DFT results

[HSE06] monoclinic RbAg₅F₈ (C2/m, No. 12): calculated band gap = 0.20 eV
[HSE06] rhombohedral HgCd₄S₅ (R3m, No. 160): calculated band gap = 1.54 eV
[r2SCAN] hexagonal TiTa₄Se₈ (P6₃/mmc, No. 194): calculated band gap = 0.00 eV
[HSE06] triclinic Mn₃(SeO₃)₃·H₂O (P1̄, No. 2): calculated band gap = 4.00 eV
[r2SCAN] PuRuF6 (P-1): calculated band gap = 0.31 eV
[HSE06] Cu2SiP2 (I-42d): calculated band gap = 0.00 eV
[HSE06] K3PtIn3O8 (R-3m): calculated band gap = 3.63 eV
[HSE06] hexagonal barium aluminum oxide (P6₃22, No. 182): calculated band gap = 5.61 eV; vs experimental value: BaAl2O4 (P63): band gap 5.8 eV (approximate)